Relaxed structures from a DFT study of one H2 molecule in amorphous HfAl2O5

They can include metastable forms, forms that only their symmetry keeps from distorting, and reference structures, such as a clean host or a free molecule. Many lattices were held, and may come from another functional. Learned potentials proposed many of the starting structures, and made any amorphous part.

A cell of the film with one added H2 (28 Al, 2 H, 14 Hf and 70 O atoms), relaxed in r2SCAN+rVV10:
114
Lattice="10.7023 0.4296 -0.0878 0.433 10.5513 0.0569 -0.091 0.0595 11.0292" pbc="T T T"
O 6.914 6.757 0.04
O 4.657 10.476 0.119
O 2.019 4.615 0.326
Al 9.408 4.621 0.315
Al 3.621 5.732 0.454
O 0.256 1.093 0.554
O 9.965 6.265 0.665
O 5.597 2.128 0.767
O 7.78 4.109 0.762
O 4.358 7.453 0.804
O 9.796 9.513 1.134
Al 4.03 1.253 1.249
O 2.618 2.274 1.315
Al 6.024 7.658 1.273
O 6.822 9.278 1.327
O 10.764 3.953 1.515
O 1.188 7.029 1.666
O 2.855 9.705 1.752
Al 7.182 3.005 2.075
Al 8.391 9.142 2.139
Al 10.535 2.214 2.166
O 3.663 5.064 2.17
Hf 0.99 8.996 2.248
O 8.791 2.19 2.441
Hf 1.985 3.883 2.407
O 8.404 7.4 2.438
Hf 10.349 6.632 2.688
O 4.148 0.714 2.897
O 5.905 6.893 2.876
O 6.632 4.512 2.998
O 0.109 0.182 3.288
Al 7.509 6.094 3.25
O 6.59 1.872 3.374
Al 4.935 4.932 3.355
Al 3.564 9.795 3.418
O 1.107 2.416 3.567
O 8.483 10.072 3.576
O 9.111 5.333 3.726
O 10.501 8.364 3.724
O 1.179 5.217 3.812
O 2.302 8.46 3.784
Al 8.191 1.327 3.98
Al 5.027 1.673 4.09
O 4.442 3.371 4.219
O 4.804 8.931 4.294
Al 1.046 0.998 4.582
Al 5.554 7.402 4.668
O 4.578 5.913 4.827
Al 9.598 9.469 4.904
O 7.232 6.588 4.974
O 2.956 10.668 4.953
O 8.617 2.786 5.072
Al 1.859 8.14 5.405
O 8.866 0.507 5.479
O 5.185 0.667 5.519
Al 1.273 4.991 5.539
Hf 8.606 4.646 5.584
Al 4.561 9.731 5.936
O 2.5 3.836 6.042
O 0.49 9.029 6.122
O 0.393 1.387 6.232
Hf 4.526 4.366 6.224
O 10.696 4.52 6.237
O 8.843 8.455 6.164
O 1.397 6.615 6.276
O 6.695 4.532 6.438
O 5.839 8.239 6.368
Al 7.532 7.296 6.577
O 3.078 8.675 6.641
Al 9.041 1.76 6.692
Al 1.513 2.684 6.97
O 9.054 6.22 7.061
Al 5.665 1.086 7.204
O 5.08 2.77 7.243
H 7.744 9.836 7.191
O 7.329 1.597 7.334
O 2.561 1.304 7.427
Hf 10.357 7.909 7.448
O 8.791 3.448 7.522
O 3.916 5.581 7.648
Hf 1.588 10.29 7.608
Al 6.922 3.299 7.726
O 5.022 10.225 7.726
H 7.673 9.89 7.933
Hf 2.834 7.069 8.216
O 6.933 7.195 8.23
O 10.088 0.741 8.34
Al 5.746 8.581 8.258
Hf 10.018 4.776 8.399
O 1.204 8.405 8.493
O 1.096 3.232 8.569
O 0.559 5.984 8.786
Al 3.567 0.959 8.893
O 4.247 8.16 9.095
O 5.369 1.324 9.226
O 6.479 3.744 9.35
O 9.493 8.24 9.412
O 2.633 10.426 9.423
O 6.832 9.128 9.649
O 8.467 5.59 9.716
Al 7.866 7.427 9.716
O 3.317 2.483 9.882
O 10.106 3.734 10.127
Al 5.019 3.057 10.168
O 2.512 6.866 10.289
Hf 10.26 10.851 10.432
Al 6.743 5.08 10.515
O 8.027 0.932 10.635
Hf 1.388 2.869 10.616
Hf 0.476 7.009 10.665
O 4.891 4.809 10.825
Hf 6.659 10.735 10.763
Hf 3.185 8.995 10.871
O 1.083 8.982 11.033

A cell of the film with one added H2 (28 Al, 2 H, 14 Hf and 70 O atoms), relaxed in r2SCAN+rVV10:
114
Lattice="10.7023 0.4296 -0.0878 0.433 10.5513 0.0569 -0.091 0.0595 11.0292" pbc="T T T"
O 1.108 8.851 0.049
O 2.072 4.615 0.247
O 7.005 6.726 0.19
Al 9.499 4.591 0.276
Al 3.661 5.781 0.335
O 5.475 2.011 0.548
O 0.205 1.044 0.579
O 10.001 6.223 0.747
O 4.426 7.533 0.661
O 7.893 4.059 0.788
Al 3.994 1.186 1.153
O 2.558 2.159 1.239
Al 6.04 7.743 1.269
O 6.847 9.364 1.29
O 9.786 9.667 1.28
O 0.174 3.449 1.482
O 1.173 7.057 1.717
O 2.894 9.62 1.717
O 3.62 5.321 2.063
Al 10.609 2.225 2.176
Al 7.389 3.157 2.229
Al 8.357 9.256 2.231
Hf 1.013 9.036 2.281
Hf 2.161 3.85 2.381
O 8.505 7.522 2.547
O 8.895 2.24 2.598
O 4.315 0.465 2.694
Hf 10.408 6.646 2.764
O 6.565 4.626 2.892
O 5.942 7.097 2.91
O 6.549 1.888 3.18
Al 4.829 4.814 3.2
Al 7.504 6.19 3.22
O 0.205 0.202 3.296
O 4.017 3.197 3.368
Al 3.682 9.67 3.375
O 1.106 2.485 3.564
O 9.097 5.281 3.591
O 8.427 10.112 3.743
Al 4.923 1.689 3.818
O 1.258 5.189 3.789
O 2.357 8.473 3.801
Al 8.107 1.398 4.044
O 10.614 8.36 3.983
Al 1.15 1.059 4.54
O 4.856 8.93 4.531
O 2.655 0.224 4.664
O 4.561 5.698 4.712
Al 5.482 7.292 4.721
O 8.041 2.981 4.958
H 5.489 3.394 5.027
H 6.244 3.427 4.966
O 7.301 6.518 4.959
Al 9.444 9.517 5.131
Al 1.567 8.129 5.299
O 4.969 1.046 5.436
O 8.999 0.732 5.507
Hf 8.724 4.66 5.498
Al 1.433 4.942 5.522
Al 4.349 10.06 5.872
O 2.739 3.865 6.086
O 10.712 4.59 6.091
O 11.012 9.413 6.196
O 0.797 1.362 6.26
O 1.582 6.593 6.254
O 8.593 8.534 6.408
Hf 4.711 4.815 6.575
O 5.466 7.252 6.56
O 2.86 8.913 6.584
Al 7.318 6.777 6.749
O 6.862 4.869 6.788
Al 2.009 2.534 7.019
Al 8.922 1.52 7.075
O 9.085 6.197 7.089
Al 5.507 1.159 7.17
O 5.541 9.911 7.211
O 5.185 3.014 7.284
O 7.216 1.523 7.422
O 8.85 3.327 7.447
O 2.97 1.048 7.459
Hf 10.148 7.957 7.592
Hf 1.583 10.272 7.649
Al 6.982 3.309 7.765
O 3.75 5.528 8.082
Hf 2.772 7.207 8.092
Al 5.752 8.485 8.218
O 9.96 0.677 8.309
Hf 10.127 4.703 8.287
O 6.935 7.133 8.409
O 1.174 3.106 8.451
O 1.151 8.409 8.558
O 0.492 5.976 8.8
O 5.246 1.163 9.027
O 4.114 8.447 8.968
Al 3.481 0.925 9.216
O 6.573 3.654 9.432
O 9.483 8.27 9.572
O 6.797 9.103 9.646
O 2.31 10.646 9.55
O 3.318 2.591 9.829
O 8.523 5.571 9.757
Al 7.864 7.457 9.849
O 10.142 3.701 10.027
Al 5.004 3.133 10.141
O 2.527 6.914 10.234
O 8.02 0.922 10.541
Hf 10.257 10.798 10.481
Hf 1.379 2.849 10.602
Al 6.846 5.05 10.558
Hf 0.502 6.917 10.71
Hf 6.653 10.779 10.66
O 4.968 4.848 10.807
Hf 3.093 8.962 10.823
O 4.422 10.574 10.909

A cell of the film with one added H2 (28 Al, 2 H, 14 Hf and 70 O atoms), relaxed in r2SCAN+rVV10:
114
Lattice="10.7023 0.4296 -0.0878 0.433 10.5513 0.0569 -0.091 0.0595 11.0292" pbc="T T T"
O 6.906 6.78 0.004
O 4.66 10.481 0.081
O 1.988 4.61 0.334
Al 9.399 4.616 0.334
O 0.251 1.076 0.545
Al 3.614 5.733 0.455
O 7.761 4.116 0.749
O 9.962 6.247 0.697
O 5.606 2.141 0.768
O 4.358 7.454 0.809
Al 4.038 1.252 1.231
O 9.791 9.537 1.17
O 2.612 2.262 1.335
Al 6.028 7.666 1.253
O 6.837 9.28 1.272
O 10.764 3.922 1.514
O 1.181 7.021 1.7
O 2.85 9.694 1.753
Al 7.163 2.993 2.053
O 3.656 5.052 2.146
Al 10.523 2.196 2.167
Al 8.377 9.15 2.152
Hf 0.981 8.995 2.263
O 8.776 2.176 2.428
Hf 1.975 3.874 2.417
O 8.414 7.405 2.438
Hf 10.348 6.636 2.721
O 4.156 0.7 2.877
O 5.933 6.924 2.857
O 6.628 4.516 2.975
Al 7.509 6.099 3.244
O 0.112 0.187 3.275
Al 4.933 4.914 3.314
O 6.581 1.878 3.376
Al 3.554 9.798 3.42
O 1.092 2.423 3.588
O 8.43 10.05 3.614
O 9.103 5.317 3.714
O 1.186 5.206 3.843
O 10.475 8.355 3.779
O 2.282 8.466 3.803
Al 8.184 1.328 3.978
Al 5.012 1.67 4.077
O 4.418 3.372 4.197
O 4.789 8.929 4.294
Al 1.03 0.995 4.59
Al 5.568 7.413 4.65
O 4.604 5.912 4.751
O 2.517 0.129 4.886
O 7.254 6.621 4.971
Al 9.551 9.454 4.955
O 8.602 2.781 5.074
O 8.944 0.531 5.437
Al 1.854 8.133 5.428
O 5.154 0.68 5.516
Hf 8.63 4.632 5.576
Al 1.293 4.988 5.573
Al 4.561 9.73 5.937
O 2.542 3.889 6.159
Hf 4.592 4.406 6.178
O 10.71 4.504 6.25
O 0.477 8.998 6.157
O 0.421 1.38 6.253
O 1.429 6.604 6.317
O 8.778 8.573 6.322
O 6.734 4.505 6.413
O 5.858 8.272 6.359
Al 7.531 7.317 6.587
O 3.073 8.703 6.65
Al 9.047 1.71 6.726
Al 1.537 2.667 6.994
O 9.072 6.238 7.038
Al 5.631 1.09 7.199
O 5.106 2.794 7.231
O 7.324 1.499 7.347
O 4.208 5.874 7.415
O 2.593 1.295 7.451
O 8.784 3.401 7.532
Hf 10.356 7.928 7.492
Hf 1.611 10.274 7.615
Al 6.927 3.253 7.712
O 5.032 10.218 7.733
Hf 2.876 7.032 8.219
O 6.912 7.157 8.228
Al 5.739 8.563 8.236
O 10.077 0.705 8.326
Hf 9.992 4.756 8.405
O 1.248 8.381 8.506
O 1.046 3.166 8.589
O 0.514 5.964 8.822
Al 3.559 0.945 8.947
H 2.351 4.838 8.914
H 3.101 4.841 8.871
O 4.244 8.175 9.112
O 5.355 1.353 9.222
O 6.484 3.742 9.333
O 9.514 8.253 9.454
O 6.905 9.173 9.525
O 2.597 10.437 9.452
O 8.47 5.6 9.709
Al 7.871 7.444 9.69
O 3.308 2.482 9.917
O 10.082 3.73 10.142
Al 5.027 3.055 10.168
O 2.515 6.874 10.313
Hf 10.254 10.821 10.426
Al 6.749 5.095 10.481
O 8.034 0.939 10.64
Hf 1.354 2.834 10.646
Hf 0.48 6.974 10.695
Hf 6.679 10.724 10.703
O 4.879 4.824 10.78
Hf 3.167 8.982 10.875
O 1.066 8.958 11.05

A cell of the film with one added H2 (28 Al, 2 H, 14 Hf and 70 O atoms), relaxed in r2SCAN+rVV10:
114
Lattice="10.7023 0.4296 -0.0878 0.433 10.5513 0.0569 -0.091 0.0595 11.0292" pbc="T T T"
O 6.912 6.779 0.018
O 4.681 10.46 0.129
O 2.047 4.614 0.338
Al 9.408 4.632 0.312
O 0.26 1.1 0.545
Al 3.627 5.738 0.461
O 7.774 4.127 0.75
O 9.964 6.271 0.673
O 5.604 2.136 0.774
O 4.364 7.455 0.809
O 9.814 9.452 1.068
Al 4.047 1.24 1.254
O 2.631 2.263 1.331
Al 6.032 7.654 1.276
O 6.843 9.272 1.291
O 10.794 3.962 1.499
O 1.185 7.042 1.676
O 2.847 9.705 1.752
Al 7.181 3.008 2.055
Al 8.417 9.146 2.096
Al 10.554 2.236 2.157
O 3.681 5.069 2.18
Hf 0.976 9.011 2.241
O 8.812 2.25 2.432
Hf 2.007 3.887 2.413
O 8.406 7.411 2.455
Hf 10.356 6.629 2.703
O 4.169 0.68 2.9
O 5.916 6.899 2.888
O 6.639 4.508 2.997
O 0.138 0.215 3.265
Al 7.517 6.091 3.26
O 6.61 1.858 3.362
Al 4.946 4.913 3.367
Al 3.521 9.806 3.426
O 8.659 10.149 3.467
O 1.106 2.447 3.581
O 9.116 5.329 3.732
O 1.192 5.223 3.819
O 10.491 8.332 3.779
O 2.238 8.497 3.792
Al 8.24 1.363 3.954
Al 5.046 1.659 4.082
O 4.447 3.351 4.219
H 6.633 9.166 4.183
H 7.21 8.71 4.297
O 4.664 8.867 4.339
Al 1.04 1.024 4.587
Al 5.557 7.4 4.676
O 4.602 5.89 4.84
O 2.515 0.144 4.907
Al 9.594 9.484 4.922
O 7.245 6.544 5.006
O 8.615 2.797 5.081
Al 1.822 8.135 5.409
O 8.872 0.529 5.455
O 5.196 0.614 5.487
Al 1.27 4.991 5.548
Hf 8.588 4.65 5.596
Al 4.503 9.726 5.945
O 2.5 3.836 6.045
O 0.463 9.028 6.142
O 0.387 1.39 6.241
Hf 4.532 4.356 6.238
O 10.693 4.519 6.251
O 1.393 6.614 6.291
O 8.767 8.557 6.254
O 5.818 8.228 6.38
O 6.691 4.493 6.458
Al 7.522 7.307 6.596
Al 9.05 1.734 6.712
O 3.034 8.692 6.657
Al 1.504 2.691 6.975
O 9.06 6.246 7.053
Al 5.672 1.044 7.168
O 5.097 2.722 7.206
O 2.561 1.313 7.424
O 7.343 1.494 7.375
O 8.781 3.421 7.539
Hf 10.331 7.937 7.467
Hf 1.597 10.29 7.611
Al 6.924 3.237 7.733
O 3.904 5.571 7.657
O 5.019 10.219 7.715
Hf 2.806 7.052 8.228
O 6.896 7.149 8.236
Al 5.726 8.56 8.245
O 10.087 0.748 8.334
Hf 10.016 4.779 8.397
O 1.193 8.413 8.508
O 1.097 3.237 8.577
O 0.552 5.994 8.798
Al 3.566 0.983 8.884
O 4.235 8.153 9.095
O 5.355 1.335 9.23
O 6.47 3.737 9.341
O 9.489 8.244 9.413
O 2.647 10.435 9.421
O 6.89 9.174 9.526
O 8.47 5.597 9.707
Al 7.862 7.437 9.692
O 3.315 2.495 9.887
O 10.106 3.742 10.127
Al 5.017 3.065 10.184
O 2.503 6.872 10.302
Hf 10.266 10.859 10.422
Al 6.746 5.092 10.491
Hf 1.39 2.879 10.628
O 8.037 0.936 10.677
Hf 0.463 7.035 10.678
Hf 6.674 10.728 10.712
O 4.897 4.822 10.819
Hf 3.193 8.998 10.87
O 1.099 9.002 11.027

A cell of the film with one added H2 (28 Al, 2 H, 14 Hf and 70 O atoms), relaxed in r2SCAN+rVV10:
114
Lattice="10.7023 0.4296 -0.0878 0.433 10.5513 0.0569 -0.091 0.0595 11.0292" pbc="T T T"
O 6.915 6.763 0.013
O 2.032 4.644 0.301
Al 9.424 4.646 0.281
Al 3.639 5.735 0.413
O 0.254 1.102 0.494
O 5.515 2.085 0.645
O 9.969 6.276 0.683
O 7.8 4.131 0.771
O 4.353 7.452 0.774
O 9.779 9.636 1.149
Al 3.996 1.231 1.158
Al 6.017 7.661 1.236
H 7.716 0.835 1.275
O 2.595 2.274 1.293
O 6.805 9.263 1.254
O 10.8 3.956 1.46
H 7.084 0.778 1.691
O 1.188 7.053 1.67
O 2.884 9.727 1.703
Al 10.607 2.233 2.128
O 3.695 5.082 2.136
Al 8.363 9.208 2.133
Al 7.337 3.162 2.211
Hf 0.994 9.038 2.218
Hf 2.01 3.913 2.378
O 8.427 7.467 2.43
O 8.883 2.273 2.514
Hf 10.364 6.675 2.7
O 4.192 0.726 2.825
O 5.914 6.932 2.858
O 6.674 4.596 3.057
O 0.188 0.227 3.233
Al 4.95 4.981 3.341
Al 7.533 6.189 3.26
O 6.627 1.949 3.358
Al 3.583 9.824 3.383
O 1.14 2.468 3.55
O 8.442 10.099 3.617
O 9.115 5.375 3.71
O 1.198 5.239 3.797
O 10.501 8.402 3.755
O 2.308 8.502 3.756
Al 8.222 1.374 4.013
Al 5.04 1.706 4.041
O 4.459 3.41 4.189
O 4.816 8.963 4.272
Al 1.085 1.048 4.558
Al 5.568 7.446 4.661
O 4.598 5.954 4.814
O 2.56 0.158 4.858
Al 9.571 9.495 4.944
O 7.264 6.68 4.971
O 8.546 2.831 5.097
O 9.033 0.588 5.419
Al 1.843 8.141 5.365
O 5.18 0.707 5.486
Al 1.275 4.993 5.529
Hf 8.605 4.685 5.573
Al 4.568 9.765 5.911
O 2.518 3.854 6.037
O 0.484 9.01 6.123
O 0.503 1.438 6.215
Hf 4.561 4.406 6.207
O 10.651 4.59 6.203
O 1.429 6.621 6.264
O 8.762 8.633 6.309
O 6.71 4.583 6.449
O 5.832 8.263 6.361
Al 7.525 7.36 6.596
O 3.064 8.708 6.603
Al 9.062 1.729 6.758
Al 1.645 2.654 6.995
O 9.053 6.296 7.048
Al 5.639 1.1 7.195
O 5.126 2.803 7.194
O 7.335 1.521 7.31
O 2.659 1.278 7.454
O 8.788 3.44 7.527
Hf 10.343 7.966 7.465
Hf 1.643 10.297 7.55
O 3.928 5.594 7.642
Al 6.936 3.276 7.696
O 5.043 10.215 7.703
O 10.097 0.77 8.223
Hf 2.809 7.065 8.175
O 6.898 7.18 8.233
Al 5.734 8.589 8.249
Hf 10.028 4.796 8.351
O 1.111 3.256 8.532
O 1.21 8.438 8.486
O 0.569 6.008 8.762
Al 3.581 0.895 8.993
O 4.215 8.184 9.061
O 5.378 1.353 9.164
O 6.503 3.74 9.327
O 9.513 8.261 9.438
O 2.536 10.446 9.425
O 6.871 9.179 9.558
O 8.488 5.613 9.704
Al 7.859 7.465 9.696
O 3.302 2.491 9.86
Al 5.012 3.065 10.12
O 10.117 3.765 10.085
O 8.09 0.934 10.316
O 2.517 6.865 10.256
Hf 10.322 10.84 10.323
Al 6.756 5.084 10.48
Hf 1.386 2.887 10.59
Hf 0.487 6.978 10.664
Hf 6.72 10.795 10.703
O 4.902 4.82 10.777
Hf 3.166 8.969 10.826
O 1.07 8.949 11.032
O 4.531 10.549 10.969

A cell of the film with one added H2 (28 Al, 2 H, 14 Hf and 70 O atoms), relaxed in r2SCAN+rVV10:
114
Lattice="10.7023 0.4296 -0.0878 0.433 10.5513 0.0569 -0.091 0.0595 11.0292" pbc="T T T"
O 6.895 6.762 0.04
O 8.045 0.636 0.054
O 4.647 10.471 0.209
O 2.032 4.606 0.36
Al 9.404 4.676 0.366
Al 3.606 5.725 0.484
O 0.206 1.158 0.567
O 7.775 4.103 0.749
O 9.925 6.322 0.694
O 5.577 2.165 0.801
O 4.333 7.437 0.837
O 9.847 9.35 1.191
Al 4.027 1.28 1.296
O 2.595 2.273 1.334
Al 5.996 7.605 1.305
O 6.777 9.206 1.333
O 10.721 4.021 1.607
O 1.203 7.006 1.708
O 2.844 9.68 1.797
Al 7.15 2.993 2.054
Al 8.36 9.127 2.126
Al 10.524 2.25 2.197
O 3.66 5.05 2.204
Hf 0.996 8.966 2.317
Hf 1.965 3.898 2.441
O 8.781 2.214 2.452
O 8.376 7.391 2.485
Hf 10.331 6.635 2.721
O 4.119 0.726 2.936
O 5.874 6.854 2.915
O 6.63 4.501 3.006
O 0.106 0.188 3.283
Al 7.495 6.084 3.283
O 6.57 1.854 3.356
Al 4.937 4.933 3.386
Al 3.553 9.796 3.451
O 1.1 2.416 3.604
O 8.455 10.051 3.572
O 1.173 5.229 3.848
O 9.098 5.335 3.758
O 10.484 8.334 3.826
O 2.291 8.453 3.847
Al 8.174 1.323 3.939
Al 5.025 1.675 4.112
O 4.454 3.371 4.261
O 4.791 8.924 4.316
Al 1.019 0.985 4.609
Al 5.539 7.399 4.702
O 4.58 5.902 4.875
Al 9.535 9.46 4.948
O 7.235 6.612 5.011
O 2.937 10.665 4.984
O 8.546 2.818 5.065
O 8.916 0.548 5.405
O 5.19 0.646 5.52
Al 1.827 8.142 5.463
Hf 8.58 4.68 5.61
Al 1.266 5.008 5.573
Al 4.533 9.732 5.955
O 2.487 3.837 6.061
O 0.459 9.03 6.191
O 0.346 1.388 6.269
Hf 4.519 4.355 6.258
O 10.678 4.532 6.25
O 1.393 6.617 6.332
O 8.744 8.607 6.327
O 5.82 8.25 6.396
O 6.682 4.525 6.467
Al 9.019 1.819 6.588
Al 7.515 7.341 6.616
O 3.066 8.676 6.681
Al 1.489 2.682 6.973
O 9.059 6.276 7.056
Al 5.691 1.051 7.191
O 5.108 2.729 7.238
O 2.543 1.307 7.425
O 7.366 1.517 7.353
O 8.784 3.452 7.523
Hf 10.329 7.967 7.511
Al 6.919 3.262 7.733
O 3.897 5.552 7.693
O 5.032 10.23 7.736
Hf 1.575 10.284 7.682
Hf 2.819 7.052 8.257
O 6.886 7.153 8.25
Al 5.719 8.564 8.267
Hf 10.024 4.819 8.403
O 10.141 0.65 8.488
O 1.217 8.396 8.549
O 1.071 3.22 8.567
O 0.539 6.012 8.825
Al 3.58 0.995 8.862
O 4.241 8.152 9.132
O 5.372 1.326 9.263
H 8.95 2.361 9.444
O 6.467 3.735 9.35
O 2.697 10.434 9.448
O 9.477 8.252 9.453
O 6.883 9.161 9.551
O 8.447 5.6 9.713
Al 7.848 7.431 9.715
H 8.373 2.189 9.879
O 3.324 2.51 9.865
Al 5.018 3.063 10.196
O 10.205 3.91 10.182
O 2.488 6.871 10.328
Al 6.738 5.088 10.5
Hf 10.209 10.843 10.547
Hf 1.417 2.881 10.618
Hf 0.454 7.054 10.714
O 4.888 4.819 10.835
Hf 6.589 10.66 10.78
Hf 3.176 9.001 10.905
O 1.08 9.03 11.069

A cell of the film with one added H2 (28 Al, 2 H, 14 Hf and 70 O atoms), relaxed in r2SCAN+rVV10:
114
Lattice="10.7325 -0.2375 -0.228 -0.2311 10.6139 0.0199 -0.227 0.023 10.953" pbc="T T T"
O 9.33 3.965 -0.144
O 9.438 0.047 -0.004
Hf 3.808 6.573 0.057
Al 9.047 7.244 0.058
Hf 8.843 2.058 0.386
O 10.498 8.466 0.394
O 5.615 9.815 0.43
Al 5.527 3.399 0.516
O 4.523 4.808 0.472
Al 6.227 8.198 0.737
Hf 0.411 5.36 0.751
O 1.984 6.491 0.761
Al 4.669 0.262 1.141
O 0.245 2.481 1.14
H 2.942 2.809 1.16
O 7.183 3.34 1.198
H 2.502 3.41 1.154
O 7.911 8.204 1.219
O 2.822 10.051 1.218
O 4.781 2.014 1.371
O 9.52 6.058 1.438
Al 8.093 4.908 1.525
O 4.959 7.34 1.595
Hf 9.483 9.71 1.726
O 8.563 0.999 2.128
O 0.749 0.131 2.36
Al 1.08 1.846 2.552
O 1.074 4.659 2.644
O 7.009 5.953 2.564
O 8.976 3.772 2.765
O 4.892 0.146 2.999
O 2.699 1.571 3.23
Al 7.95 2.324 3.152
Al 5.307 6.586 3.247
Hf 2.371 10.077 3.185
Al 4.51 2.092 3.276
Al 7.865 7.385 3.322
O 4.192 3.949 3.435
O 9.137 8.648 3.425
Al 2.661 4.895 3.545
Al 10.547 3.859 3.602
O 3.466 6.46 3.619
O 6.308 2.515 3.741
O 6.248 8.18 3.678
O 1.304 8.528 3.738
O 0.128 2.365 3.909
Al 5.255 9.536 4.183
O 3.626 9.018 4.523
O 8.441 1.53 4.719
O 8.692 6.619 4.739
Al 2.579 7.552 4.818
Al 10.137 1.127 4.918
Al 5.429 4.008 4.852
O 5.689 5.814 4.91
O 1.073 6.509 4.943
O 1.884 4.104 4.957
Hf -0.274 8.19 5.123
O 0.123 10.498 5.12
O 4.538 2.172 5.212
O 10.013 4.202 5.254
O 5.92 10.245 5.677
O 7.028 3.764 5.829
Hf 6.687 1.668 5.875
Al 0.731 5.281 6.14
Hf 8.463 5.203 6.172
Hf 2.895 3.007 6.301
O 3.418 6.946 6.394
O 4.423 4.334 6.486
O 1.437 8.67 6.457
Al 5.031 6.182 6.598
O 9.571 8.81 6.562
O -0.163 1.759 6.82
O 10.377 6.227 6.784
O 2.4 1.251 7.086
O 6.151 7.583 7.145
Al 5.724 9.257 7.141
Hf 0.549 10.443 7.164
O 8.102 1.123 7.393
O 1.498 4.333 7.373
O 5.641 2.139 7.564
Al 9.421 2.273 7.692
O 8.948 3.927 7.903
O 4.177 9.151 7.904
O 8.148 6.205 7.977
Hf 2.591 7.967 8.034
Al 5.078 3.773 8.227
O 5.641 5.451 8.219
Hf 9.795 7.609 8.195
O 3.323 3.114 8.561
O 1.988 10.053 8.616
O 6.252 10.116 8.631
O 10.24 9.802 8.727
Al 2.919 1.146 8.833
Al 2.225 4.521 8.924
Al 6.659 6.831 8.888
O 2.982 6.085 9.055
Hf 8.295 10.426 9.127
Al 5.911 1.424 9.15
O 0.9 7.922 9.194
O 9.863 1.816 9.325
Al 8.656 4.985 9.364
O 8.173 8.294 9.421
O 4.396 0.626 9.698
Al 4.698 9.426 9.654
O 5.621 3.112 9.788
O 9.923 6.185 9.88
O 7.367 1.311 10.047
O 5.508 7.721 10.008
O 1.745 1.177 10.202
O 1.104 4.106 10.205
O 3.126 8.555 10.182
Al 0.595 2.428 10.442
O 7.456 5.951 10.438
Hf 1.222 9.529 10.481

A cell of the film with one added H2 (28 Al, 2 H, 14 Hf and 70 O atoms), relaxed in r2SCAN+rVV10:
114
Lattice="10.7325 -0.2375 -0.228 -0.2311 10.6139 0.0199 -0.227 0.023 10.953" pbc="T T T"
O 9.348 3.97 -0.15
O 9.451 0.05 -0.006
Hf 3.792 6.569 0.059
Al 9.047 7.238 0.057
Hf 8.865 2.068 0.364
O 10.496 8.465 0.393
O 5.595 9.808 0.448
Al 5.507 3.4 0.513
O 4.46 4.78 0.458
Al 6.219 8.189 0.736
Hf 0.429 5.352 0.754
O 1.965 6.532 0.756
Al 4.62 0.28 1.091
O 0.297 2.511 1.138
O 7.182 3.35 1.194
O 7.905 8.212 1.203
O 2.788 10.042 1.198
O 4.742 2.027 1.349
O 9.529 6.059 1.431
Al 8.097 4.915 1.523
O 4.962 7.31 1.589
Hf 9.49 9.696 1.715
O 8.643 1.064 2.118
O 0.736 0.132 2.376
Al 1.058 1.844 2.562
O 1.098 4.656 2.637
O 7.011 5.944 2.567
O 8.988 3.808 2.775
O 4.82 0.142 2.972
H 7.098 -0.141 3.105
O 2.688 1.604 3.185
Al 4.498 2.099 3.239
Al 7.971 2.358 3.151
Hf 2.373 10.089 3.176
Al 5.294 6.558 3.252
O 4.211 3.959 3.412
Al 7.842 7.366 3.354
O 9.111 8.642 3.425
Al 2.674 4.888 3.537
O 3.459 6.458 3.618
O 6.313 2.473 3.725
O 6.207 8.121 3.711
O 1.3 8.538 3.736
H 7.236 10.214 3.723
Al -0.167 4.12 3.834
O 0.136 2.388 3.923
Al 5.257 9.543 4.157
O 3.622 9.023 4.513
O 8.458 1.561 4.729
O 8.691 6.615 4.755
Al 2.575 7.558 4.81
Al 10.149 1.152 4.931
Al 5.418 3.989 4.857
O 5.683 5.788 4.914
O 1.062 6.516 4.941
O 1.897 4.118 4.961
Hf -0.276 8.196 5.118
O 0.113 10.51 5.122
O 4.531 2.191 5.194
O 10.024 4.203 5.263
O 5.893 10.247 5.684
O 7.026 3.751 5.821
Hf 6.692 1.66 5.871
Al 0.741 5.288 6.149
Hf 8.466 5.189 6.177
Hf 2.892 3.006 6.308
O 3.416 6.945 6.387
O 4.42 4.328 6.496
O 1.436 8.672 6.452
Al 5.03 6.176 6.596
O 9.571 8.809 6.56
O -0.145 1.77 6.833
O 10.38 6.221 6.794
O 2.413 1.24 7.078
O 6.145 7.581 7.146
Al 5.715 9.254 7.14
Hf 0.55 10.441 7.164
O 8.115 1.112 7.395
O 1.504 4.335 7.385
O 5.647 2.126 7.563
Al 9.427 2.269 7.701
O 8.942 3.919 7.907
O 4.173 9.154 7.908
O 8.149 6.202 7.975
Hf 2.591 7.965 8.028
Al 5.088 3.765 8.223
O 5.647 5.445 8.217
Hf 9.796 7.603 8.192
O 3.332 3.102 8.557
O 1.988 10.051 8.614
O 6.248 10.113 8.634
O 10.24 9.802 8.726
Al 2.927 1.14 8.829
Al 2.251 4.517 8.929
Al 6.658 6.828 8.885
O 2.992 6.09 9.048
Hf 8.295 10.415 9.128
Al 5.915 1.418 9.155
O 0.902 7.919 9.185
O 9.882 1.829 9.335
Al 8.66 4.988 9.363
O 8.173 8.29 9.415
O 4.398 0.622 9.719
Al 4.7 9.416 9.656
O 5.629 3.11 9.787
O 9.927 6.185 9.876
O 7.373 1.303 10.05
O 5.509 7.718 10.006
O 1.76 1.174 10.2
O 1.163 4.103 10.236
O 3.126 8.551 10.176
Al 0.626 2.433 10.441
O 7.457 5.947 10.438
Hf 1.222 9.522 10.476
